Formula, Space group, Functional, Result
NaAl(CO₃)(OH)₂, Imma, r2SCAN, C44 17.9 GPa; C55 28.6 GPa; C66 10.2 GPa
Ge₅Te₄Se, C2/m, r2SCAN+rVV10, C46 -21.0 GPa
Co₃Mn(PO₄)₄, Pm, r2SCAN+U, C46 -5.4 GPa
Y₃Mg₃Ir₂Pd, P-62m, r2SCAN, C11 129 GPa; C12 66.9 GPa; C13 76.7 GPa; C33 123 GPa; C44 44.6 GPa
SrPd₂InSi, P4/nmm, r2SCAN, C11 126 GPa; C12 58.1 GPa; C13 82.3 GPa; C33 121 GPa; C44 37.0 GPa; C66 26.4 GPa
SrAlSi, P-6m2, r2SCAN, C11 141 GPa; C12 45.6 GPa; C13 22.4 GPa; C33 73.6 GPa; C44 40.0 GPa
Y4Ir2In5, P2/m, r2SCAN, C11 127 GPa; C12 47.2 GPa; C13 48.5 GPa; C22 86.2 GPa; C23 60.1 GPa; C33 119 GPa
C₁₄H₁₈CoN₁₂O₈, P-1, r2SCAN+rVV10, C44 13.6 GPa; C55 6.3 GPa; C66 14.2 GPa; C14 -0.4 GPa; C15 -1.6 GPa; C16 -5.1 GPa